At the PBEsol on HSE06 geometries level, Mn_Ga in beta-Ga2O3 [No. 12] (charge +1, spin 3/2, on the Ga site with 6 O at a mean 2.00 Å, about Cs symmetry, nucleus: Ga with 4 O at 1.82 to 1.87 Å, 3.35 Å from the atom with the most spin, mean of 2 alike) shows a ⁶⁹Ga quadrupole coupling constant of 16.9 MHz and a spin density integrated over the atom's Voronoi cell of 0.005 electrons.
At the DD-PBE0 on HSE06 geometries level, a nearest-neighbor Si_Ga–N_O pair in ZnGaInO4 [No. 10] (Ga and Zn ordered in rows, charge +1, spin 1/2, on the O site with 2 Ga and 2 Zn at a mean 2.03 Å, about C1 symmetry, nucleus: Ga with 4 O at 1.86 to 2.15 Å and 1 N at 1.99 Å, 1.99 Å from the atom with the most spin) shows a ⁶⁹Ga quadrupole coupling constant of 12.6 MHz and a spin density integrated over the atom's Voronoi cell of -0.008 electrons.
According to DD-PBE0 on HSE06 geometries, interstitial Fe in wurtzite GaN [P63mc] (charge +3, spin 5/2, about C3v symmetry, nucleus: Ga with 4 N at 1.93 to 2.02 Å, 4.21 Å from the atom with the most spin, mean of 3 alike) has a ⁶⁹Ga quadrupole coupling constant of 22.9 MHz and a spin density integrated over the atom's Voronoi cell of 0.006 electrons.